Simulation summary

When the reaction In-O + HCl → In-Cl + H-O of one molecule with one In-O bond in amorphous In2O3 (at one 2.21 Å bond picked for a low transition state, with the attacked In bonded to 5 O, and the leaving O to 4 In at angles of 91°, 97° and 155° to the bond, in the product) is calculated with r2SCAN+rVV10 (remark: a learned potential made the glass; other bonds change too; the molecule falls apart with no barrier), the partial charge of the attacked indium from Bader analysis is 1.92 e, the Bader effective charge of the departing O atom is -1.30 e, the Bader effective charge of the Cl atom originating from the molecule is -0.67 e and the AIM charge on the hydrogen atom being transferred is 0.62 e.